Computed values

Formula  Symmetry  Case  Theory  Remark  Result
Zn2Ag2AlAs  P4mm  -  GGA-PBE  -  theoretical electronic band gap 0.00 eV
SnSi2O6  C222, No. 21  lattice parameters set to GeSi2O6 values  GGA-PBE  -  average nearest-neighbor distance 1.648 angstrom; average nearest-neighbor distance at the 4-coordinate Sn site 1.926 angstrom
ordered Mg0.5Zn0.5Te  P-4m2, No. 115  -  r2SCAN0  -  theoretical Eg (direct) 3.501 eV
RhCu2  P-3m1, No. 164  -  vdW-DF-cx  -  volume 12.4 A^3/atom
Co3PdTe4  P2/m, No. 10  -  GGA-PBE  doubtful  ΔHf -0.10 eV atom⁻¹
cassiterite (stannic oxide)  -  +3.6% equibiaxial strain in (001)  PET-OMat-S+D3(BJ) (machine-learned potential)  -  lowest zone-center optical phonon frequency (negative if imaginary) 141.1 cm-1
chalcopyrite copper indium diselenide  -  +2% equibiaxial strain in (001), other strain components zero  GGA-PBE  -  strain-induced change in total energy 6.344 meV per atom; average in-plane normal stress (+ tensile, − compressive) 2.101 GPa
NiCuAl2  P4/mmm, No. 123  uniaxial strain ∥ [001]: +3%, transverse dimensions constant  GGA-PBE  -  density of electronic states g(E) within roughly 0.2 eV on either side of the Fermi level 0.237 states/eV per atom; average electron speed at the Fermi level 9.095 10⁵ m/s; strain-induced change in total energy 4.664 meV per atom